Calculated properties

Calculations on Ca5 Ga4 Zn1 in P4/mmm with DFT (r2SCAN) yield a modulus of rigidity of 27.2 GPa, an elastic modulus of 66.8 GPa, a Poisson coefficient of 0.23, a mass density of 3.72 g/cm^3, a modulus of hydrostatic compression of 41.0 GPa and a universal elastic anisotropy (A$_{U}$) of 1.9.
With r2SCAN+rVV10, we obtain for Ce1 La1 Li2 Se4 in P2/m an electron DOS mass m$_{de}$ of 0.74 mₑ, a conduction-band effective DOS at 300 K of 1.6e+19 cm^-3, an energy offset of the next same-spin conduction band of 0.01 eV, a spin splitting between the conduction band edges of 0.11 eV, a valence-band density-of-states effective mass of 16 mₑ and a valence-band effective DOS at 300 K of 1.6e+21 cm^-3.
Calculations on BaSc4Si5O17 in P21/m with DFT (r2SCAN) yield a first-neighbor distance r(Si–O) of 1.60 Å, a first-neighbor distance r(Sc–O) of 2.05 Å and a first-neighbor distance r(Ba–O) of 2.68 Å.
With DFT (r2SCAN), we obtain for LaY2RhPd2Sn3 in Amm2 a 44 component of the elastic stiffness tensor in Voigt notation of 48.5 GPa, a 55 component of the elastic stiffness tensor in Voigt notation of 57.7 GPa and a 66 component of the elastic stiffness tensor in Voigt notation of 40.1 GPa.